formula; space group; system; theory; remark; result
Na2PbO2 (sodium plumbite); No. 19; (010) surface plane, 10.1 Å film; r²SCAN; -; ionization potential (IP) 4.1 eV
WSSe; No. 164; ultrathin sheet, 1 layer; HSE06@PBE; doubtful; electron affinity χ 3.7 eV
In2AlGaSe2Te2; Pm; sheet, 2 layers; PET-OMat-S+D3(BJ) (machine-learned potential); -; cleavage energy Ecl 0.3 J/m²
LiSi2N3; -; (110)-oriented film, about 9 Å thick (on the ordered crystal's own axes), with Na for the outermost Li; WC; -; calculated minimum vertical band gap 3.445 eV
InBPAs; P3m1; (11-20) surface, 7.4 Å film; vdW-DF-C09; -; calculated Eg 0.8 eV
Si2GeN4; No. 11; -; HSE06; -; calculated minimum vertical band gap 5.067 eV
Al2In2Sb3As; No. 35; -; PBEsol; -; mean Al–neighbor distance (4 nearest neighbors) 2.635 Å
VPtSi (110); No. 216; 8.1 Å film; PBEsol; -; "electronic density of states near the Fermi level (within about 0.2 eV) 0.810 states/eV per atom; spin polarisation near the Fermi level 31.08 %; highest spin moment of any atom 1.673 Bohr magnetons"
Nb2Br5Cl3; No. 8; -; PBE+D3(BJ); -; atomic volume 27 Å^3/atom
NaLuS2 (sodium lutetium sulfide); No. 166; (11-20) surface plane, 7.6 Å film; LDA; -; surface energy 1.0 J/m²
Na2Au (101); No. 140; 8.8 Å film; PBE+D4; -; electronic density of states near the Fermi level (within about 0.2 eV) 0.303 states/eV per atom
Al2Ga4Se3S3; Cm; -; r2SCAN+D3(BJ); -; "D_calc 3.988 g/cm^3; avg. NN distance rNN 2.350 Å; length of lattice vector a 19.01 Å; cell length b 3.665 Å; lattice parameter c 8.225 Å; lattice parameter β (conventional cell) 104.5 deg"